Simulation summary

- CaZn2GaAl [I-4m2]: PET-OMat-S (machine-learned potential) frequency of the lowest Γ-point optical mode (negative values denote imaginary frequencies) 98.03 cm⁻¹
- CaZr5N6 [C2/m]: PBEsol frequency of the lowest Γ-point optical mode (negative values denote imaginary frequencies) 155.4 cm⁻¹
- In6Ga2TeSe7 [Cm]: PET-OMat-S+D3(BJ) (machine-learned potential) frequency of the lowest Γ-point optical mode (negative values denote imaginary frequencies) 35.25 cm⁻¹
- Hf3Cr2N5 [I4/mmm]: PBEsol frequency of the lowest Γ-point optical mode (negative values denote imaginary frequencies) 71.96 cm⁻¹